Task: estimate the r2SCAN result for a Ca dopant on a Ga site complexed with a F interstitial in alpha-GaN (charge -2, Cs symmetry, local vibrational mode: the 4th highest of 8 found about its light atoms, mostly of atoms other than the defect's F, in a phonon gap) (remark: further local modes may be missing).
Answer: fractional contribution to the mode's kinetic energy from the larger contributor of 2 nitrogen atoms 2.33 Å from the defect's fluorine 0.20, normalized kinetic energy distribution (KED) weight of the N atom contributing most to the mode out of 3 nearby 0.19, mode kinetic energy fraction on N at 2.33 Å from the defect F atom (lower value of 2 such neighbors) 0.14, fraction of the mode's kinetic energy on a nearby N atom (2nd largest contribution among 3 such atoms) 0.08, fractional contribution of a nearby nitrogen atom to the kinetic energy of the mode (3rd highest of 3 such contributions) 0.05 and kinetic energy distribution (KED) fraction for the F atom in the defect 0.03

Q: What does HSE06 give for a Te dopant on an O site in m-HfO2 (charge +1, spin 1/2, on the O site with 3 Hf at a mean 2.08 Å, about C1 symmetry, nucleus: O with 3 Hf at 2.04 to 2.29 Å, 2.63 Å from the atom with the most spin) (remark: this charge is never the stable one)?
A: The site-projected net spin of p character (PAW sphere) is 0.083 electrons.

Q: What does detailed balance with unit sticking on optB88-vdW//rev-vdW-DF2 give for HF adsorbed on Al/Ru-terminated RuAl(110) (remark: the same calculation in rev-vdW-DF2 missed its lab check on binding energies)?
A: The desorption rate constant at 200 °C, log10(k/s⁻¹) is 11.2, the desorption rate constant at 300 °C, log10(k/s⁻¹) is 11.6 and the desorption rate constant at 400 °C, log10(k/s⁻¹) is 11.9.

Task: estimate the r2SCAN+rVV10//rev-vdW-DF2 result for Ru(C6H6)(tmm) adsorbed on Ru(0001) precovered with 3.1 tmm per nm² (1.59 nm² cell, tmm: trimethylenemethane) (remark: the same calculation in rev-vdW-DF2 missed its lab check on clean surfaces).
Answer: adsorption energy (negative values indicate binding) -0.64 eV